Calculated properties

rev-vdW-DF2 predicts that adsorbed BH3 on bare Co(0001) (not dissociated, surface concentration 1.19E14 cm-2) has a shortest bond from adsorbate B to surface Co of 2.04 Å.